Simulation summary

(In + F)-doped rutile TiO$_{2}$ (8-f.u. cell, 1 Ti replaced with In, 1 O replaced with F) (most stable ordering identified (Cm), optimized at zero stress, undistorted rutile axes labeled so that a ≤ b) was studied in DFT (LDA) (remark: not checked against measurements; undoped rutile TiO2 comes out much too soft; includes local shifts around the defects), where its average Ti polar off-centering along a equals 0.009 Å, its mean Ti polar displacement ⟨u$_{b}$⟩ equals 0.009 Å, its average polar shift of Ti in the c direction equals 0.009 Å and its ionic contribution to the polarization based on formal charges equals 3.0 μC/cm². CH$_{3}$C(a) → CH$_{2}$C(a) + H(a) on IrAl(110)-Al/Ir was studied in r²SCAN+rVV10//rev-vdW-DF2 (remark: the same calculation in rev-vdW-DF2 missed its lab check), where its forward barrier E$_{a}$,fwd, referenced to the adsorbed reactant equals 0.81 eV. One Cl2 molecule in SiOCN (amorphous, 11 at% H, model formula Si$_{40}$O$_{40}$N$_{18}$C$_{10}$H$_{14}$) (most stable site in a single supercell, center 3.14 Å from the nearest unperturbed host atom, shortest guest–host distance d(Cl–N) = 2.52 Å) was studied in r²SCAN on r²SCAN+rVV10 geometries (remark: not checked against measurements; the glass is a bond-switching model; for the intact gas, which may also react with the glass), where its gas insertion energy E$_{ins}$ (w.r.t. the free gas, negative for binding) equals -0.29 eV. Within r²SCAN+rVV10, one He atom in vitreous SiO$_{2}$ (remark: a learned potential made the glass) is found to have an E(host + gas) − E(host) − E(free gas) at the most stable site (median of 5 cells) of -0.04 eV and an incorporation energy with zero-point correction at the most stable site (from the free gas, negative if exothermic, median over 5 cells) of -0.03 eV.